Calculated properties

Calculations on VSi2 [Ccce] with r2SCAN meta-GGA yield a net spin moment of 0.00 μB/atom. With r2SCAN+rVV10, we obtain for InSnS2 [R-3m] a net spin moment of 0.00 μB/atom. With HSE06 hybrid DFT, we obtain for Si2B2O7 [Pmn21] a net spin moment of 0.00 μB/atom. With r2SCAN meta-GGA, we obtain for ZnGa12O19 [R-3] a net spin moment of 0.00 μB/atom. Calculations on CoCu6Ga3 [P4/mmm] with r2SCAN meta-GGA yield a net spin moment of 0.08 μB/atom. With GGA-PBEsol, we obtain for CaPo [Fm-3m] a net spin moment of 0.00 μB/atom. Calculations on TiSiO4 [Cmc21] with r2SCAN meta-GGA yield a net spin moment of 0.00 μB/atom. With HSE06 hybrid DFT, we obtain for CsTlTi4V6O24 [R-3] a net spin moment of 0.00 μB/atom. Calculations on β-iron disilicide with r2SCAN meta-GGA yield a net spin moment of 0.00 μB/atom. With r2SCAN+U, we obtain for Cu3Ga2VO6 [C2/m] a net spin moment of 0.00 μB/atom. Calculations on germanium disulfide [P-4m2] with r2SCAN+rVV10 yield a net spin moment of 0.00 μB/atom. With r2SCAN meta-GGA, we obtain for Pb3MoO6 [P-1] a net spin moment of 0.00 μB/atom.